PBEsol predicts that rhombohedral ordered Al₁.₅Ga₀.₅O₃ (R3) (-1% isotropic strain within the (0001) plane) has a lattice constant a of 4.784 Å, a lattice constant c of 13.20 Å, a density of 4.698 g/cm³, a mean distance to the nearest neighbour of 1.862 Å, a shortest distance from O to its first shell of neighbours of 1.857 Å and a longest distance from O to its first shell of neighbours of 2.084 Å.